Calculated properties

* La3Au4In7 (space group C2/m): r2SCAN density 9.78 g/cm^3, energy relative to competing phases -4 meV atom⁻¹, cohesive energy (E_coh) 3.71 eV atom⁻¹, density of states at the Fermi energy 0.37 per eV per atom
* enargite Cu3AsS4: r2SCAN density 4.52 g/cm^3, energy relative to competing phases 24 meV atom⁻¹, cohesive energy (E_coh) 3.58 eV atom⁻¹; vs experiment: density 4.37 g/cm³ (orthorhombic, experimental)